Q: What does r²SCAN give for ScAgSn [Pnma]?
A: The heat of formation is -0.5 eV per atom.

Q: What does r2SCAN+U give for trigonal potassium trifluorochromate(II) [P3<sub>1</sub>21, #152]?
A: The mass per unit volume is 3.37 g/cm^3 and the E<sub>hull</sub> (compound itself excluded from the hull) is 51 meV/atom.